| Formula | Symmetry | Theory | Formation enthalpy [eV atom⁻¹] |
|---|---|---|---|
| NaLiS | P4/nmm | DFT (r2SCAN) | -1.4 |